First-principles data

- hexagonal HfPo(11-20) [P63/mmc], 7.4 Å thick film: r2SCAN+SOC (remark: doubtful: it includes the strain energy of another functional's geometry) surface energy 0.5 J/m2
- Sc4HfCu5 [P4/mmm], (101) surface, 9.4 Å film: MS1 (remark: doubtful: it includes the strain energy of another functional's geometry) surface energy 1.8 J/m2
- orthorhombic CaNi2P4(010) [Fddd], 4.6 Å thick film: optPBE-vdW (remark: doubtful: it includes the strain energy of another functional's geometry) surface energy 1.0 J/m2
- Sc2Pt2Ga3Al [Cm], (010) surface, 6.3 Å film: PBEsol surface energy 1.8 J/m2